DFT results

S-decorated O vacancy near the interface of amorphous Al2O3 on amorphous InGaZnO4, 0.2 Å from interface 1 on the amorphous InGaZnO4 side by TASK (remark: one site in one model; includes a wider rearrangement of the stack; the same calculation in HSE06 missed its lab check) → transition level above valence band of amorphous InGaZnO4 (+4/+2) 1.19 eV
V_O + 2 N (replacing 2 O beside the vacancy) near the a-InGaZnO4/a-SiO2 interface (model no. 2), 2.3 Å from interface 1 on the amorphous InGaZnO4 side by TASK (remark: one site in one model; a metastable level in HSE06; the glass itself may hold the carrier; the defect moves or rebonds away from this site; includes a wider rearrangement of the stack; an unsure charge correction; its depth differs with its charge; the same calculation in HSE06 missed its lab check) → transition level above valence band of amorphous InGaZnO4 (+2/+1) 0.55 eV